compound, space group, case, functional, remark, result
"N(CH₃)₂(ads) → CH₃NCH₂(ads) + H(ads) on Al₃Ti(110) (Al termination, C precoverage 11.4 nm⁻²)", -, simulation cell of 1.4 nm² in the surface plane, harmonic transition-state theory on optB88-vdW//rev-vdW-DF2, "the same calculation in rev-vdW-DF2 missed its lab check on clean surfaces' barriers; the surface itself rearranges; an adsorbed state may be short-lived; the barrier may be too high, as the path starts above the reactants' lowest state; may include a further rebuilding of the surface", lg(k_fwd/s⁻¹) at 200 °C 1.7; lg(k_fwd/s⁻¹) at 300 °C 3.8; lg(k_fwd/s⁻¹) at 400 °C 5.2
a shorted capacitor of polar (Pca21) ZrO2 (001) between Mo(110) electrodes, -, "8 cation planes thick, bcc Mo strained to fit the film, abrupt single-domain model, polarization counted from cubic fluorite, with 1/2 O removed and 1/2 F added for each outermost cation at its top interface, polarized away from the top interface, at the interface that the polarization points toward", r²SCAN+rVV10, not checked against measurements; the film reconstructed here, "N_contacts/A for O(film)–Mo(electrode) 11.3 per nm²; shortest contact distance between film O and electrode Mo atoms 2.09 angstrom; average O–Mo contact length (O in the film, Mo in the electrode) 2.16 angstrom; N_contacts/A for Zr(film)–Mo(electrode) 27.5 per nm²; shortest contact distance between film Zr and electrode Mo atoms 2.79 angstrom; average Zr–Mo contact length (Zr in the film, Mo in the electrode) 3.23 angstrom"
amorphous SiO₂ with 4.1 OH groups/nm², -, "C atom (in C2H8NSi; bonded to 2 H, N and C) of the adsorbed product of the step O-SiH2(NEt2)* → O-SiH2(NHEt)* + CH2=CH2 (earlier: SiH2(NEt2)2 binds at O-H and loses NEt2 as HNEt2), adsorption density 0.69 nm⁻²", PBEsol ΔSCF on r²SCAN+rVV10 geometries, "its lab check passed, but had no case like this; one small patch, and a learned potential made the glass; the surface is metastable, as it has a lower form; the product may have lower forms", "C 1s BE (vs. E_vac of the adsorbate-free surface, one-point calibration to experiment) 291.51 eV"
AlN(101̄0) terminated by one OH per surface Al atom and one H per surface N atom, -, "recoil ejection of NH from the surface, center-of-mass impulse on NH along the outward normal, with its N atom 2.25 Å below the highest atom and 3 N-Al bonds to the substrate, cell area 0.93 nm², T = 0 K", DFT-r2SCAN, -, "mean length of its N-Al bonds to the surface before the kick 1.89 angstrom; N-H interatomic distance within the group, before the kick 1.03 angstrom; total Bader charge of the group before recoil -1.60 e; Bader effective charge of the struck nitrogen atom before momentum transfer -2.07 e; average Bader charge on the bonded Al neighbours prior to recoil 2.41 e"
"Mo(110)-(2×1)-O surface (0.5 ML, threefold hollow sites)", -, "reaction Hf(NMe2)4 → Hf(NMe2)3* + NMe2* (dissociative adsorption), 1.12 nm² slab cell", r²SCAN+rVV10, -, zero-point energy correction to the reaction energy from the separated reactants to the product 0.03 eV
"P_S in freestanding 1L WS₂ (2H phase, biaxial strain ε = −2%)", -, -, r²SCAN+rVV10, depends on the cell's size; a carrier spreads over the cell; such values missed their lab check, "(0/-1) acceptor level above the valence band 0.52 eV; (0/-1) acceptor level below the conduction band 1.59 eV; Fermi-level position of the 0/-1 charge-state transition, with the vacuum level as zero -5.35 eV"
θ-Al2O3, C2/m, "Mg on Al's site next to Si on Al's site, charge -1, spin 1/2, on the Al site with 4 O at a mean 1.77 Å and the Al site with 6 O at a mean 1.93 Å, about C1 symmetry, nucleus: O with 1 Si at 1.77 Å and 3 Al at 1.96 to 2.03 Å, 1.77 Å from the atom with the most spin", PBEsol on HSE06 geometries, this charge is never the stable one, ¹⁷O hyperfine coupling (A_xx + A_yy + A_zz)/3 -117 MHz; ¹⁷O anisotropic HFCC A_aniso (A∥ = A_iso + 2A_aniso) -8.84 MHz; e²qQ/h for ¹⁷O -2.71 MHz; net unpaired spin inside the atomic Voronoi polyhedron 0.074 electrons
cubic ruthenium aluminide (RuAl), #221, "random substitution of aluminum by germanium, concentration 12% on the aluminum sublattice, 6.1 per 100 sites overall", DFT-PBEsol, -, density ρ 8.40 g cm⁻³; volume change relative to the perfect crystal with the same number of lattice sites (uncertainty at least 0.5 percentage points) 0.2 %
beta-Si3N4, P63/m, "Os on Si's site, charge +1, spin 1/2, about Cs symmetry, nucleus: N with 2 Si at 1.74 to 1.76 Å and 1 Os at 1.84 Å, 1.84 Å from the atom with the most spin", r²SCAN on HSE06 geometries, -, ¹⁴N nuclear quadrupole coupling constant 1.28 MHz; net unpaired spin inside the atomic Voronoi polyhedron 0.013 electrons
cubic Os-Al compound OsAl, #221, point defect Hf_Al, RPBE on r²SCAN geometries, not checked against measurements, heat of solution of hafnium (references: bulk Hf and bulk Al) -0.37 eV
Rh in place of one Si atom 4.5 Å below the Si-terminated IrSi(011) surface, -, axes b < a < c, rev-vdW-DF2, "this method missed its lab check on pure metals; a whole plane shifted sideways, so it may depend on the slab's size", formation energy of substitutional Rh on the Si site (referenced to the elemental solids) 2.97 eV
Sn-doped antipolar orthorhombic Pbca HfO₂ with 6.25% of the cation sites occupied by Sn, -, "Hf₃₀Sn₂O₆₄ SQS supercell, one configuration, matched to the polar phase's (001) plane at 0% biaxial strain, own lowest-energy orientation", r²SCAN+rVV10, -, mean Bader net atomic charge on tin 2.61 e; mean Bader net atomic charge on hafnium 2.73 e; mean Bader net atomic charge on oxygen -1.36 e
amorphous In-Ga-Zn oxide (In:Ga:Zn = 1:1:2), -, "O atom (bonded to 1 In, 1 Ga and 2 Zn; 2.91 Å from the defect) at an O vacancy holding one H (charge +1; as H on metal; the missing O was bonded to 2 Ga and 1 Zn; nearest metals Ga at 1.7 Å, Zn at 2.1 Å, Ga at 2.4 Å, Zn at 3.5 Å and Zn at 3.6 Å)", DFT-r2SCAN, "not checked against measurements; a learned potential made the glass; without the cell's charged background, about 0.2 eV higher per unit of positive charge; with the core hole its sign may differ", "O 1s binding energy shift in the initial-state approximation, relative to the O mean in the pristine film 0.32 eV; defect-induced initial-state shift in the O 1s binding energy of the same atom 0.09 eV"
additional S atom in a-Ti₃₅Al₁₅N₅₀, -, "mean across supercells, quantum tunneling not included", RPBE + harmonic transition-state theory on rescaled r²SCAN geometries and vibrations, "not checked against measurements; a site's energy may be too low, if the glass itself settled; the glass itself settled at a saddle, which makes this unsure; a most stable site has a host atom moved to another place, and a lower one may have been missed; an unconverged hop may be higher; the glass itself settled at a site, which makes this unsure; one hop may have a higher saddle; mostly host atoms move at a saddle, so the prefactor is poor; for H in metallic glasses such barriers are mostly above the measured ones; a learned potential made the glass; may be off by several orders of magnitude", log10 of the diffusion coefficient in m²/s at 25 °C -77.0; log10 of the diffusion coefficient in m²/s at 100 °C -62.9; log10 of the diffusion coefficient in m²/s at 400 °C -37.9
Ni(CO)4 adsorbed on Al/Ni-terminated NiAl(110), -, -, rev-vdW-DF2, this method missed its lab check, "ΔE_ads (negative for stable adsorption) -1.73 eV; formation energy referenced to solid Ni and gas-phase CH₄, H₂O and H₂ 6.43 eV"
rutile SnO2, P42/mnm, "Cr on Sn's site, charge +2, spin 1, about C2v symmetry, nucleus: Sn with 6 O at 2.05 to 2.13 Å, 3.16 Å from the atom with the most spin, mean of 2 alike", DFT-HSE06, -, net unpaired spin inside the atomic Voronoi polyhedron 0.010 electrons; s-orbital spin population in the atom's PAW sphere 0.009 electrons; local p-channel spin population (PAW-sphere projection) 0.006 electrons; N_d↑ − N_d↓ in the atom's PAW sphere 0.001 electrons
SiO2 on Si0.75Ge0.25(110) strained to Si, -, "Si dangling bond (backed by three Si, a centre of the Pb family) near the interface, 0.7 Å into the Si0.75Ge0.25 from interface 2, total charge 0, reaction: Si-H + H2O → Si-OH + H2", HISS, one path at one site in one model; the bonds that change differ from those named; the products have a lower arrangement; not checked against measurements, backward barrier 1.14 eV
"bare WC(0001), ending in W", -, "ordered monolayer of the amine C4H11N (R-NH2 → RNH2*, R = butyl), molecular coverage 5.47 nm⁻², 2 per periodic cell", rev-vdW-DF2, -, total number of gauche linkages in the tails 0 per cell; average number of bonds to the surface 1 per molecule; average distance from the adsorbate's N to the surface W atoms it is bonded to 2.34 angstrom
amorphous indium zinc oxide with an atomic In:Zn ratio of 5:1, -, "O atom (bonded to 3 In; 3.81 Å from the defect) at interstitial H (charge +1; as a hydroxyl; nearest metals Zn at 2.3 Å, In at 2.4 Å, In at 2.4 Å, In at 2.6 Å and In at 3.7 Å)", LAK on r²SCAN geometries, such values missed their lab check; a learned potential made the glass, nuclear quadrupole coupling constant C_Q of ¹⁷O 5.27 MHz
3C-SiC, F-43m, "P on Si's site next to a vacancy of C, 3C polytype, charge 0, spin 1/2, about Cs symmetry, nucleus: Si with 3 C at 1.88 to 1.98 Å, 3.03 Å from the atom with the most spin, mean of 2 alike", DFT-HSE06, the isotropic part lacks core polarization, isotropic hyperfine interaction with the ²⁹Si nucleus -24.3 MHz; anisotropic ²⁹Si hyperfine constant b (A∥ = a + 2b) -6.71 MHz
diamond (carbon), -, "N_C-Be_C complex, charge 0, spin 1/2, about Cs symmetry, nucleus: C with 4 C at 1.53 to 1.55 Å, 4.01 Å from the atom with the most spin, mean of 2 alike", DD-PBE0 on HSE06 geometries, -, isotropic ¹³C hyperfine coupling constant 6.96 MHz; ¹³C anisotropic hyperfine parameter b (A∥ = a + 2b) 3.40 MHz; net unpaired spin inside the atomic Voronoi polyhedron 0.022 electrons
alpha-gallium nitride, -, "Nᵢ-Mn_Ga complex, minimum-energy configuration at every charge state", DFT-r2SCAN, not checked against measurements, "defect relaxation volume in charge state -1 at E_F = E_VBM 11.1 Å^3; relaxation volume at charge -1, Fermi level at the bottom of the conduction band 5.4 Å^3; sensitivity of the defect formation energy to biaxial tensile strain in the (001) plane, charge state -1, electron chemical potential at the VBM -213 meV/%; strain derivative of the defect formation energy for uniaxial stress along [100] (tensile strain positive), charge state -1, E_F at the VBM, minimum over defect orientations -95 meV/%; max. dE_f/dε over orientations (uniaxial stress ∥ [100], tensile ε > 0, q = -1, E_F = E_VBM) -60 meV/%"
amorphous gallium zinc oxide with an atomic Ga:Zn ratio of 1:5, -, "Zn atom (bonded to 4 O; 3.60 Å from the defect) at an O vacancy (charge +2; the missing O was bonded to 4 Zn; nearest metals Zn at 2.1 Å, Zn at 2.6 Å, Zn at 2.7 Å, Zn at 2.8 Å and Zn at 3.4 Å)", LAK on r²SCAN geometries, such values missed their lab check; a learned potential made the glass, C_Q (e²qQ/h) of ⁶⁷Zn 8.6 MHz
diamond cubic silicon, #227, "Zn_Si-S_Si complex, overall spin moment 1 μB when the defect charge is +1, 0 μB when it is 0", HISS, such values missed their lab check, emission bandwidth at 0 K for electron capture by a center of charge +1 0.18 eV